With r2SCAN on r2SCAN+rVV10 geometries, we obtain for a surface O atom (bonded to Si, and to Sn of the adsorbate; 0.4 Å below the adsorbate-free surface's top heavy atom) beside reacted Sn(NMe2)4 (turned into C8H25N4Sn (with H from the slab, on O)) on amorphous SiO2 surface at a coverage of 4.1 OH per nm² (coverage 0.69 per nm²) (remark: one small patch, and a learned potential made the glass; the surface is metastable, as it has a lower form; other products may be lower) a Bader charge of O (ground state) of -1.50 e and a Bader charge of O (with the core hole, counting its charge) of -0.86 e.